DFT results

r²SCAN gives monoclinic Ta2HfMg3Nd2La2Ba2O18 [#14] a formation energy of -3.45 eV/atom. r²SCAN predicts that a (010) slab of orthorhombic Si10C9 [#21] has an ionization energy of 5.59 eV. r2SCAN+rVV10 gives rock-salt YTe [Fm-3m] a ratio of the second-greatest to the greatest of the three principal plasma energies of 1, a share of sunlight that a flat surface absorbs of 41 %, a transmittance of daylight through a film 10 nm thick of 77 %, a plasmonic quality −ε1/ε2 at 633 nm of 0.81, a reflectance at 633 nm of 48 % and a contrast of the reflectance between polarisations at 633 nm of 0 points. r²SCAN predicts that tetragonal Al2NiCr [#123] has a formation energy of -0.42 eV/atom. HSE gives orthorhombic GaBa2CsTe4 [#62] a computed least direct gap of 2.70 eV. r²SCAN gives a (11-20) slab of rhombohedral NbSe [#166] (remark: perhaps lowered by a distortion) a surface energy of 0.99 J/m2. r²SCAN predicts that monoclinic Ti3CN2 [#15] has a volume of 9.7 Å³/atom. PBE0 gives ErBO3 [P-1] a density of 7.59 g/cm³ and an energy above competing phases of 66 meV/atom. r²SCAN predicts that monoclinic HgS [#15] has a formation energy of -0.22 eV/atom. In experiments on HgS (α (cinnabar), P3121), the formation enthalpy is -58.2 kJ/mol (298 K). r2SCAN+U gives Cs2NiO4 [Pnma] a volume of 20.7 Å³/atom. r2SCAN+U gives monoclinic Na4CaFe3P4O16 [#10] a formation energy of -2.46 eV/atom. revTPSS gives tetragonal Os2ReZr6 [#139] a net magnetic moment of 0.00 μB/atom. r²SCAN predicts that tetragonal CuMoTi2 [#129] (remark: the magnetic order is undecided) has a net magnetic moment of 0.10 μB/atom. r2SCAN+rVV10 predicts that tetragonal PbLi2SiTe4 [#121] has a computed least direct gap of 1.18 eV. r2SCANh gives rhombohedral TiPbO3 [#148] a net magnetic moment of 0.00 μB/atom. r²SCAN gives hexagonal Al4GaMo [#182] a net magnetic moment of 0.00 μB/atom.